Computed values

When Zn4SSe3 (space group Pc) is calculated with r2SCAN meta-GGA, the enthalpy of formation is -0.87 eV/atom.

When ZrSe (space group P63/mmc) is calculated with DFT-LDA, the enthalpy of formation is -1.46 eV/atom.

When Y3RuSn3Ge2 (space group P-62m) is calculated with PET-MAD-S 1.6 (machine-learned potential), the enthalpy of formation is -0.72 eV/atom.

When BaCo4O7 (space group P63/m) is calculated with r2SCAN meta-GGA (remark: not the ground state), the enthalpy of formation is -1.59 eV/atom.

When Y2Sc2Ge2N (space group I4/mmm) is calculated with r2SCAN meta-GGA, the enthalpy of formation is -1.36 eV/atom.

We ran r2SCAN meta-GGA on Zn2CdTe3 (space group Cmc21) and found that its enthalpy of formation is -0.56 eV/atom.

We ran r2SCAN meta-GGA on LaRuSbO6 (space group P312) and found that its enthalpy of formation is -2.15 eV/atom.

We ran r2SCAN meta-GGA on BeZn3SeTe3 (space group Amm2) and found that its enthalpy of formation is -0.60 eV/atom.